First-principles data

gamma-nitrogen (N) by DFT (LDA) => total-energy difference E − E_P63/mmc -15.49 meV atom⁻¹
tetragonal Zr2Nb2Ta4SiGe3 (I4mm, No. 107) by r2SCAN-L => average DOS within approximately ±0.4 eV of the Fermi level 0.441 states/eV per atom
tetragonal In2Cu2BiSb (P-4m2, No. 115), pressurized to 4 GPa by DFT-r2SCAN => relative volume change -5.029 %
monoclinic Ti3Al7 (C2/m, No. 12) by EAM (force field) => atomic volume 16.6 A^3/atom
Heusler TaCo2Al by DFT-PBEsol => atomic volume 12.8 A^3/atom
rock-salt AlP (Fm-3m, No. 225) by rev-vdW-DF2 => average DOS within approximately ±0.2 eV of the Fermi level 0.340 states/eV per atom, average Fermi velocity 6.402 10⁵ m/s
tetragonal CH4N2Se (P4/nmm, No. 129), pressurized to 2 GPa by rev-vdW-DF2 => electron effective mass 0.80 mₑ
hexagonal TiMoCo6 (P-6m2, No. 187), pressurized to 16 GPa by LDA (VWN) => computed band-gap energy 0.00 eV
orthorhombic Ga2STe2 (Imm2, No. 44) by DFT-HSE06 => atomic volume 29.4 A^3/atom
tetragonal GdNiO2 (P4/mmm, No. 123), pressurized to 12 GPa by DFT-r2SCAN => net spin moment 1.99 μB per atom
monoclinic Sr3Mg2P4 (C2/m, No. 12), +1% biaxial strain parallel to (100) by DFT-r2SCAN => longest Sr bond length in the first coordination shell 3.664 angstrom, out-of-plane strain normal to (100) -0.439 %
rhombohedral Al4C3 (R-3m, No. 166), +2.25% shear, axes [0001] and [11-20] by DFT-PBEsol => harmonic mean of the directional hole effective masses 0.720 mₑ, strain energy 1.908 meV atom⁻¹, shear stress σ_s 2.367 GPa